Ir-Au compound Ir<sub>3</sub>Au (R-3m, #166); LDA; volume per atom: 14.5 Å^3/atom
rubidium dibromoiodide (RbIBr<sub>2</sub>) (R-3m, #166); PBEsol; directionally averaged hole effective mass (harmonic mean): 1.220 m_e; G<sub>H</sub>: 4.23 GPa; E<sub>VRH</sub>: 11.18 GPa; elastic stiffness constant C<sub>11</sub>: 17.78 GPa; elastic stiffness constant C<sub>12</sub>: 9.95 GPa
ordered Cd<sub>0.6</sub>Hg<sub>0.4</sub>Te (Imm2, #44); Stillinger-Weber (force field); G<sub>H</sub>: 17.57 GPa; E<sub>VRH</sub>: 46.32 GPa; ν<sub>H</sub>: 0.318; polycrystalline longitudinal sound velocity: 3.125 km/s; speed of sound (shear waves, polycrystal): 1.613 km/s; Debye temperature derived from elastic moduli: 166.2 K
Mg<sub>2</sub>CdHgS<sub>2</sub>Se<sub>2</sub> (Pmm2, #25), +1.5% biaxial strain in the (010) plane; PBEsol; energy relative to the unstrained structure: 2.895 meV per atom; half-trace of the in-plane stress tensor (compression negative): 1.221 GPa
ordered In<sub>0.2</sub>Ga<sub>0.8</sub>P (Imm2, #44); r2SCAN+D3(BJ)-ATM; formation energy per atom: -0.48 eV/atom
tantalum titanium silicide (TaTiSi) (Fmmm, #69); HSE06; volume per atom: 15.6 Å^3/atom
barium silver oxide (BaAgO<sub>2</sub>) (C2/m, #12), on the lattice of SrAgO2; PBEsol; computed VBM–CBM gap: 0.37 eV
Cs2CaCd2Te4 (C2/m); PBEsol+D3; computed min. direct gap: 1.506 eV
Mg-Lu-In compound Mg<sub>2</sub>Lu<sub>3</sub>In (P-3m1, #164); PBEsol; formation energy per atom: -0.19 eV/atom
tantalum tungsten nitride (TaW<sub>2</sub>N<sub>3</sub>) (Cm, #8); LDA; mean density of states in a window of roughly ±0.2 eV centred on E<sub>F</sub>: 0.433 states/eV per atom
sodium rubidium rhodium chloride (Na<sub>2</sub>RbRhCl<sub>6</sub>) (R3, #146); r2SCAN (remark: doubtful); directionally averaged hole effective mass (harmonic mean): 4.378 m_e
K2SnTeO6 (R3); SevenNet-l3i5 (machine-learned potential) (remark: without LO-TO splitting); highest Γ-point phonon frequency: 635 cm^-1